DFT results

Q: What does GGA-PBEsol give for D022 Al3Ti?
A: The electronic DOS in a window of about ±0.2 eV centered on the Fermi energy is 0.437 states/eV per atom, the average electron speed at the Fermi level is 4.590 10⁵ m/s, the Hill-averaged shear modulus GH is 92.14 GPa, the Young's modulus E in the Hill approximation is 216.7 GPa, the single-crystal elastic constant C11 is 201.6 GPa and the single-crystal elastic constant C12 is 89.08 GPa.
Experimentally, it has a shear modulus of 93 GPa (tI8, polycrystal, average of single-crystal constants), a Young's modulus of 220 GPa (nanoindentation), a C11 of 217.7 GPa (tetragonal, single crystal) and a C12 of 57.7 GPa (tetragonal, single crystal).